DFT results

Q: What does rev-vdW-DF2 give for a bilayer of WSSe (S-W-Se from the bottom) midway between AbA BaB and AbA CbC stacking (anion positions in capital letters, lowest atomic plane first) (remark: not checked against measurements)?
A: The electrostatic potential step (vacuum above minus below) is 1365.2 mV.

Task: estimate the r2SCAN on HSE06 geometries result for a V_O center in baddeleyite (ZrO₂) (charge -1, spin 1/2, on the O site with 4 Zr at a mean 2.21 Å, about C1 symmetry, nucleus: Zr with 6 O at 2.03 to 2.32 Å, 3.31 Å from the atom with the most spin) (remark: hardly checked against measurements for such a metal; much of the isotropic part may be the PAW potential's error; the isotropic part is numerically unsure by about 3 MHz; the orbital term is left out, and may be large; the isotropic part lacks core polarization; in a test radical the isotropic part was over 25% off the all-electron value).
Answer: isotropic ⁹¹Zr hyperfine coupling a 10.4 MHz

Q: What does r2SCAN+rVV10 give for the reaction O-H* + Ru(EtCp)2 → O-Ru(EtCp)* + EtCpH (Ru(EtCp)2 = bis(ethylcyclopentadienyl)ruthenium) at a full inhibitor layer of tris(dimethylamino)(methyl)silane (bound by SiMe(NMe2)3 + H* → SiC5H15N2* + C2H7N; 1.4 per nm²), less one molecule per cell, on amorphous SiO₂ with 4.1 OH/nm² (A = 1.45 nm² per cell) (remark: not checked against measurements; one patch of a glass that a learned potential made; the slab has a lower form)?
A: The transition-state energy (relative to the separated reactants) is 0.94 eV, the activation barrier (from the adsorbed state) is 2.10 eV, the reaction energy (from the separated reactants to the adsorbed products) is -0.30 eV and the reaction energy (from the separated reactants to the separated products) is 1.64 eV.

Task: estimate the HSE06+D3(BJ)//r2SCAN+rVV10 result for Co4 cluster adsorbed on the clean (-111) surface of monoclinic HfO₂ (lowest total energy among the structures sampled, no cluster-surface reaction) (remark: the same calculation in r2SCAN+rVV10 missed its lab check; the program warned about an electronic state).
Answer: binding energy per atom against free atoms (positive if bound) 2.32 eV and energy to split into adsorbed clusters of 2 and 2 atoms 0.78 eV

Q: What does transition-state theory on HSE06-D3(BJ)//r2SCAN+rVV10 give for the reaction Hf(NEtMe)4 → HfC12H32N4* (in which the surface's N-Si bond parts; Hf(NEtMe)4 = tetrakis(ethylmethylamido)hafnium) on a-Si₃N₄ with 4.3 NH₂/nm² and 4.3 NH/nm² (A = 2.33 nm², P = 10 Pa) (remark: r2SCAN+rVV10 missed its lab check on sticking probabilities; its edge-sharing tetrahedra may be unusually reactive; one patch of a glass that a learned potential made; other bonds change too; the slab has a lower form; with estimated vibrations)?
A: The log10 of the net rate per site in s⁻¹, ignoring competing reactions (150 °C) is -6.9, the log10 of the net rate per site in s⁻¹, ignoring competing reactions (250 °C) is -6.5, the log10 of the net rate per site in s⁻¹, ignoring competing reactions (350 °C) is -6.3 and the log10 of the net rate per site in s⁻¹, ignoring competing reactions (450 °C) is -6.1.

Task: estimate the r2SCAN meta-GGA result for the 10 non-hydroxyl O atoms (those within 4 Å of the defect) at interstitial H (charge +1; as a hydroxyl; nearest metals Zn at 2.4 Å, In at 2.4 Å, Zn at 2.5 Å, Zn at 2.7 Å and Zn at 2.7 Å) in amorphous In-Ga-Zn oxide (In:Ga:Zn = 1:3:2) (remark: not checked against measurements; a learned potential made the glass; without the cell's charged background, about 0.2 eV higher per unit of positive charge).
Answer: mean initial-state O 1s binding-energy shift (relative to the same atoms without the defect) 0.21 eV

Task: estimate the r2SCAN ΔSCF on r2SCAN+rVV10 geometries result for a Cl atom (bonded to 3 Rh of the surface) of reacted BCl3 (split into BCl2 (on Rh) and Cl (on Rh)) on bare Rh(111) (coverage 1.01 per nm²) (remark: its lab check passed, but had no case like this; other products may be lower).
Answer: core-level Cl 2p3/2 binding energy (from the Fermi level, calibrated to one measured line) 198.63 eV

Q: What does scalar-relativistic CCSD(T) give for an isolated neutral Ge–In atom pair (lowest state found, impact parameter b = 0, vs. Ecm) (remark: not checked against measurements)?
A: The distance of closest approach (at 1 eV) is 1.977 Å, the distance of closest approach (at 3 eV) is 1.848 Å, the distance of closest approach (at 10 eV) is 1.628 Å, the distance of closest approach (at 30 eV) is 1.386 Å, the distance of closest approach (at 100 eV) is 1.119 Å and the distance of closest approach (at 300 eV) is 0.890 Å.